Compound	Space group	System	Method	Remark	Result
lanthanum platinum nickel arsenide La2PtNi3As4	C222	nickel-site silver (Ag_Ni) (5-fold site), 1-in-9 replacement	HSE	-	near-Fermi-level density of states (DOS, window half-width ≈ 0.4 eV) 0.309 states/eV per atom
intermetallic Rh3AuZn4	Pmmm	-	HSE	-	near-Fermi-level density of states (DOS, window half-width ≈ 0.4 eV) 0.240 states/eV per atom
La3PdAl3Si2	P31m	Cu substituting for Si, 1 in 12	r2SCAN+SOC	-	near-Fermi-level density of states (DOS, window half-width ≈ 0.4 eV) 0.471 states/eV per atom
rock-salt InP	Fm-3m	Cl substituting for P, 1 in 16	BLYP	-	near-Fermi-level density of states (DOS, window half-width ≈ 0.4 eV) 0.459 states/eV per atom
Zr8C5N3	R-3m	-	HSE	-	near-Fermi-level density of states (DOS, window half-width ≈ 0.4 eV) 0.194 states/eV per atom; G_Hill 190.5 GPa; aggregate Young's modulus Y (VRH) 456.6 GPa; C11 506.3 GPa; C12 125.0 GPa; C13 127.8 GPa
intermetallic Cu6InGa	P-6m2	neutral antisite gallium on the copper sublattice (Ga_Cu) (site 2 of 2), 24-site supercell	HSE	-	near-Fermi-level density of states (DOS, window half-width ≈ 0.4 eV) 0.240 states/eV per atom
nickel palladium carbide NiPd5C2	C2	-	r2SCAN+rVV10	-	near-Fermi-level density of states (DOS, window half-width ≈ 0.4 eV) 0.414 states/eV per atom
scandium zirconium nitride ScZr6N8	Fm-3m	neutral nitrogen interstitial (N_i), 30-site supercell	MS-PBEl	-	near-Fermi-level density of states (DOS, window half-width ≈ 0.4 eV) 0.184 states/eV per atom
cobalt platinum nickel silicide CoPt4Ni3Si8	Pm	platinum-site iron (Fe_Pt) (site 1 of 4), 1-in-8 replacement	HSE	-	near-Fermi-level density of states (DOS, window half-width ≈ 0.4 eV) 0.195 states/eV per atom
intermetallic EuMgAl3	F222	-	vdW-DF-cx+U+SOC	-	near-Fermi-level density of states (DOS, window half-width ≈ 0.4 eV) 0.299 states/eV per atom; maximum local spin moment 6.696 μB; largest absolute orbital contribution to an atom's magnetic moment 0.047 μB
intermetallic Mg3RhPt2	P-3m1	neutral platinum vacancy (V_Pt) (site 2 of 3), 48-site supercell	OFR2	-	near-Fermi-level density of states (DOS, window half-width ≈ 0.4 eV) 0.281 states/eV per atom
A15 V3Ni	-	nickel-site lead (Pb_Ni), 1-in-8 replacement	HSE	-	near-Fermi-level density of states (DOS, window half-width ≈ 0.4 eV) 0.794 states/eV per atom
Mg2Sc2Zr	Fmmm	-	mBEEF	-	near-Fermi-level density of states (DOS, window half-width ≈ 0.4 eV) 0.828 states/eV per atom
titanium niobium silicide TiNbSi4	F222	-	r²SCAN	-	near-Fermi-level density of states (DOS, window half-width ≈ 0.4 eV) 0.268 states/eV per atom
A15 V3Al	-	-	vdW-DF3-opt2	-	near-Fermi-level density of states (DOS, window half-width ≈ 0.4 eV) 1.516 states/eV per atom
ruthenium palladium oxide RuPd2O6	P-31m	-	SCAN	-	near-Fermi-level density of states (DOS, window half-width ≈ 0.4 eV) 0.358 states/eV per atom; spin polarization P close to the Fermi level -96.59 %; maximum local spin moment 1.461 μB
Mo2V2S3Te5	P3m1	-	LDA	-	near-Fermi-level density of states (DOS, window half-width ≈ 0.4 eV) 0.443 states/eV per atom; spin polarization P close to the Fermi level -9.35 %; maximum local spin moment 0.475 μB
Ti2S3Te	Pm	-	r2SCAN+D3(BJ)	-	near-Fermi-level density of states (DOS, window half-width ≈ 0.4 eV) 0.345 states/eV per atom
MgLaCu2Si2	C2/m	neutral Mg-on-Si antisite, 24-atom cell	GGA-PBEsol	doubtful: it relaxed to a cell whose proportions differ from the given one's by over 8%	near-Fermi-level density of states (DOS, window half-width ≈ 0.4 eV) 0.345 states/eV per atom
intermetallic Pu2Zn3Pd	R-3m	-	LDA	not the ground state	near-Fermi-level density of states (DOS, window half-width ≈ 0.4 eV) 1.999 states/eV per atom; spin polarization P close to the Fermi level 64.99 %; maximum local spin moment 4.925 μB
Ti2GaN	P63/mmc	-	N12	-	near-Fermi-level density of states (DOS, window half-width ≈ 0.4 eV) 0.450 states/eV per atom
TiPt2CuAl2	P2/m	-	HSE	-	near-Fermi-level density of states (DOS, window half-width ≈ 0.4 eV) 0.307 states/eV per atom
intermetallic Co3AgCu2	Cm	cobalt-site ruthenium (Ru_Co) (next to 4 Ag, 5 Co and 3 Cu), 1-in-18 replacement	GGA-PBEsol	-	near-Fermi-level density of states (DOS, window half-width ≈ 0.4 eV) 0.972 states/eV per atom; spin polarization P close to the Fermi level -60.49 %; net spin magnetic moment per cell 28.14 μB; maximum local spin moment 1.718 μB
intermetallic FeZn6	Fm-3m	iron-site nickel (Ni_Fe), 1-in-4 replacement	WC	-	near-Fermi-level density of states (DOS, window half-width ≈ 0.4 eV) 0.398 states/eV per atom; spin polarization P close to the Fermi level -6.59 %; net spin magnetic moment per cell 3.697 μB; maximum local spin moment 1.309 μB